DFT results

* Ge, doped with 10^20.36 cm⁻³ Ga, grown at 900 °C: our DFT code (r2SCAN) log₁₀ of the hole density in cm⁻³ 20.36, acceptor ionisation energy 0.00847 eV
* SiC (polytype 4H, dopant Al, dopant concentration 10^20.25/cm³, growth temp. 1750 °C, anion share 0.8): VASP (PBEsol) log₁₀ of the hole density in cm⁻³ 19.90, compensating charge density (log10 of the value in cm⁻³) 16.5, dopant chemical potential relative to saturation -0.0114 eV
* Zn-doped GaSe (10^16.5 cm⁻³) grown at 900 °C with an anion share of 0: VASP (PBEsol with hybrid band edges) (remark: an upper limit) log₁₀ of the hole density in cm⁻³ 0.0000